We ran PET-OMat-S (machine-learned potential) on a (010)-oriented surface of Fe₃Mn₂ (Fmmm) (thickness t = 3.9 Å) and found that its surface energy is 2.4 J/m^2.
When the (11-20) surface of InAlPSb (R3m) (4.3 Å film) is calculated with r2SCAN, the surface energy is 0.5 J/m^2.
We ran PBE+D3(BJ) on the (010) surface of Al4P3As (Cm) (7.8 Å film) (remark: doubtful: it includes the strain energy of another functional's geometry) and found that its surface energy is 1.1 J/m^2.
When a (112̄0)-oriented surface of AlInNSb (P3m1) (thickness t = 5.8 Å) is calculated with PBEsol, the surface energy is 0.4 J/m^2.
We ran PBE on a (010)-oriented surface of SnZnAg₂O₄ (C2/m) (thickness t = 6.4 Å) and found that its surface energy is 0.7 J/m^2.
When a (112̄0)-oriented surface of AlLiS₂ (R3m) (thickness t = 7.5 Å) is calculated with PBEsol, the surface energy is 0.4 J/m^2.
When a (101̄0)-oriented surface of TlMo₃Te₃ (P6₃/m) (thickness t = 8.4 Å) is calculated with PBEsol (remark: doubtful: it includes the strain energy of another functional's geometry), the surface energy is 0.1 J/m^2.
When a (112̄0)-oriented surface of SnZnN₂ (P6̄m2) (thickness t = 5.4 Å) is calculated with MACE-MPA-0 (machine-learned potential), the surface energy is 1.1 J/m^2.
We ran PET-OMat-S (machine-learned potential) on the (010) surface of Y3Ru (Pnma) (9.1 Å film) and found that its surface energy is 0.8 J/m^2.
We ran PET-OMat-S (machine-learned potential) on a (001)-oriented surface of NiCoAs₂ (Pnnm) (thickness t = 7.2 Å) and found that its surface energy is 1.0 J/m^2.
We ran revPBE on a (100)-oriented surface of GaIn₂P₂As (Imm2) (thickness t = 8.2 Å) (remark: doubtful: it includes the strain energy of another functional's geometry) and found that its surface energy is 0.4 J/m^2.
We ran SevenNet-l3i5 (machine-learned potential) on a (110)-oriented surface of α-WSi₂ (thickness t = 6.8 Å) and found that its surface energy is 1.7 J/m^2.
When a (112̄0)-oriented surface of Al₄N₃P (P3m1) (thickness t = 6.5 Å) is calculated with LDA, the surface energy is 1.3 J/m^2.
When a (110)-oriented surface of tetragonal CrB (I4₁/amd) (thickness t = 6.1 Å) is calculated with MACE-MPA-0 (machine-learned potential), the surface energy is 3.0 J/m^2.
When a (100)-oriented surface of Ni₂LuGe₂ (I4/mmm) (thickness t = 6.0 Å) is calculated with PBE, the surface energy is 1.5 J/m^2.
We ran PBE+D4 on the (110) surface of beta-cristobalite SiO2 (I-42d) (7.1 Å film) and found that its surface energy is 2.1 J/m^2. In experiments on SiO2 (amorphous), the mean surface energy is 0.27 J/m² (surface enthalpy).
We ran PBE on a (100)-oriented surface of MgPbO₂ (P4/nmm) (thickness t = 6.4 Å) and found that its surface energy is 0.6 J/m^2.
When the (010) surface of Al3AsSb2 (Imm2) (12.7 Å film) is calculated with LDA, the surface energy is 0.7 J/m^2.
When a (100)-oriented surface of AlGa₂As₃ (Imm2) (thickness t = 8.0 Å) is calculated with PET-OMAD-S (machine-learned potential), the surface energy is 0.7 J/m^2.
We ran PBEsol on a (112̄0)-oriented surface of CdPbTe₂ (R3̄m) (thickness t = 8.8 Å) and found that its surface energy is 0.3 J/m^2.
We ran r2SCAN on the (110) surface of AlSb (F-43m) (15.2 Å film) (remark: doubtful: it includes the strain energy of another functional's geometry) and found that its surface energy is 0.7 J/m^2.
We ran PBEsol on the (11-20) surface of AgCuCl2 (P3m1) (5.9 Å film) (remark: doubtful: it includes the strain energy of another functional's geometry) and found that its surface energy is 0.0 J/m^2.
We ran TPSS on a (001)-oriented surface of FeSi-type RuGe (thickness t = 4.9 Å) (remark: doubtful: it includes the strain energy of another functional's geometry) and found that its surface energy is 1.5 J/m^2.
We ran CHGNet 0.3.0 (machine-learned potential) on the (11-20) surface of CdZn2Te3 (P3m1) (4.5 Å film) and found that its surface energy is 0.1 J/m^2.